DFT results

Task: estimate the DFT-r2SCAN result for Ho₄TiO₄Se₄ (space group C2/m, no. 12).
Answer: volume per atom 19 Å³ per atom

Q: What does DFT-r2SCAN give for CoRh12Ir3 (space group P4/mmm)?
A: The volume per atom is 14 Å³ per atom.

Task: estimate the DFT-r2SCAN result for Fe₂IrZn (space group P4/mmm, no. 123).
Answer: volume per atom 13 Å³ per atom

Task: estimate the DFT-r2SCAN result for Y₂NiCu₃ (space group Pmm2, no. 25).
Answer: volume per atom 18 Å³ per atom

Task: estimate the DFT-r2SCAN result for CaYSc (space group C2/m, no. 12).
Answer: volume per atom 33 Å³ per atom

Task: estimate the DFT-r2SCAN result for CoRh5Al6 (space group Immm).
Answer: volume per atom 13 Å³ per atom

Q: What does DFT-r2SCAN give for LaHfCo (space group P4/nmm, no. 129)?
A: The volume per atom is 22 Å³ per atom.

Task: estimate the DFT-r2SCAN result for ScNbSi (space group P4/nmm).
Answer: volume per atom 19 Å³ per atom

Q: What does r²SCAN+rVV10 give for C₁₉H₁₃N₃ (space group P1̄, no. 2)?
A: The volume per atom is 10 Å³ per atom.

Q: What does DFT-r2SCAN give for Ca₂MgAu₂Al₃ (space group Cm, no. 8)?
A: The volume per atom is 21 Å³ per atom.

Q: What does DFT-r2SCAN give for Zr₅Co₂Bi (space group I4/mcm, no. 140)?
A: The volume per atom is 21 Å³ per atom.

Task: estimate the DFT-r2SCAN result for Sr₂Au₄In₅ (space group Immm, no. 71).
Answer: volume per atom 24 Å³ per atom